Simulation summary

According to r2SCAN + spin-orbit coupling, tetragonal Ti₂ZnLa₂O₈ [P4̄m2, #115] has a valence spin splitting of 0.00 meV and a conduction spin splitting of 0.00 meV.
According to r2SCAN + spin-orbit coupling, rhombohedral Li₃VO₄·6H₂O [R3, #146] has a valence spin splitting of 2 meV and a conduction spin splitting of 0.00 meV.
According to r2SCAN + spin-orbit coupling, TeSe2 [C2] has a valence spin splitting of 210 meV and a conduction spin splitting of 11 meV.
According to r2SCAN + spin-orbit coupling, CO2 [R-3c] has a valence spin splitting of 0.00 meV, a valence spin splitting coefficient α of 0.00 eV Å, a conduction spin splitting of 0.00 meV and a conduction spin splitting coefficient α of 0.00 eV Å.